Simulation summary

DSH gives tetragonal O4 V1 Y1 (I4₁/amd) a calculated widest gap near the Fermi level of 6.172 eV and a calculated gap between filled and empty levels of 6.172 eV. Experimentally, it has a band gap of 3.7 eV (host lattice of activated phosphor).

HSE gives lead-site gallium in orthorhombic Cd1 Cs1 K1 Pb1 (Ama2) (substituted fraction x = 1/8) (remark: doubtful) a calculated widest gap near the Fermi level of 0.397 eV and a calculated gap between filled and empty levels of 0.397 eV.

HSE predicts that orthorhombic ordered Li₂MnBr₃.₇₅Cl₀.₂₅ (Imm2) has a calculated widest gap near the Fermi level of 4.448 eV, a calculated gap between filled and empty levels of 4.448 eV and a largest spin moment on one atom of 4.658 μB.

DD-r2SCANH gives I substituting for Cl (4-fold site) in KCl3 (P-1) (1 in 24) a calculated widest gap near the Fermi level of 4.623 eV and a calculated gap between filled and empty levels of 4.623 eV.

GGA-PBEsol gives sulfur-site nitrogen (site 2 of 3) in orthorhombic Hg1 S3 Se3 Zn5 (Pmm2) (substituted fraction x = 1/6) a calculated widest gap near the Fermi level of 0.868 eV and a calculated gap between filled and empty levels of 0.000 eV.

HSE predicts that triclinic Ag4 As4 K5 Na2 Sr1 (P1) (close dopant pair) (remark: doubtful: the moment doesn't fit the electron count, so bands are partly filled on this k-mesh) has a calculated widest gap near the Fermi level of 1.236 eV, a calculated gap between filled and empty levels of 0.000 eV, a net spin moment of the cell of 0.502 μB and a largest spin moment on one atom of 0.024 μB.

HSE predicts that a neutral sulfur monovacancy in monoclinic Ag2 P1 Rb1 S2 Se2 (C2) (32-atom simulation cell) has a calculated widest gap near the Fermi level of 1.928 eV and a calculated gap between filled and empty levels of 1.928 eV.

HSE predicts that oxygen-site fluorine (site 5 of 5) in triclinic Cu1 H2 O5 Se1 (P-1) (substituted fraction x = 1/20) (remark: doubtful) has a calculated widest gap near the Fermi level of 2.202 eV.

TPSS predicts that a neutral native silicon interstitial in tetragonal ordered Sn₀.₁Si₀.₉ (I-4) (30-atom simulation cell) has a calculated widest gap near the Fermi level of 0.529 eV and a calculated gap between filled and empty levels of 0.000 eV.

HSE06+D3(BJ) predicts that neutral antisite nitrogen on the silver sublattice in triclinic AgCN₄H₄ (P-1) (40-atom simulation cell) has a calculated widest gap near the Fermi level of 1.909 eV, a calculated gap between filled and empty levels of 1.651 eV and a net spin moment of the cell of 2 μB.

HSE gives rhombohedral C2 Cd1 Co1 O6 (R-3) a calculated widest gap near the Fermi level of 4.474 eV, a calculated gap between filled and empty levels of 4.474 eV and a largest spin moment on one atom of 2.731 μB.

DFT-LDA predicts that YAlO₃ perovskite has a calculated widest gap near the Fermi level of 5.513 eV and a calculated gap between filled and empty levels of 5.513 eV.